Computed values

1. ordered Hf0.5Zr0.5O2 (Pc, No. 7), aluminum incorporated on the hafnium sublattice complexed with tungsten incorporated on the hafnium sublattice, polar orthorhombic phase, Hf and Zr in alternate (001) planes, charge -1, spin 1, about C1 symmetry, nucleus: Zr with 7 O at 2.09 to 2.29 Å, 3.38 Å from the atom with the most spin: DD-PBE0 on HSE06 geometries (remark: hardly checked against measurements for such a metal; the isotropic part is numerically unsure by about 3 MHz; the isotropic part lacks core polarization) ⁹¹Zr Fermi contact term A_iso -6.52 MHz
2. monoclinic ZrO2, aluminum incorporated on the zirconium sublattice complexed with scandium incorporated on the zirconium sublattice, charge -1, spin 1/2, about C1 symmetry, nucleus: Zr with 7 O at 2.06 to 2.31 Å, 4.01 Å from the atom with the most spin: r2SCAN on HSE06 geometries (remark: this charge is never the stable one; the isotropic part is numerically unsure by about 3 MHz; the isotropic part lacks core polarization; in a test radical the isotropic part was over 25% off the all-electron value) ⁹¹Zr Fermi contact term A_iso -0.55 MHz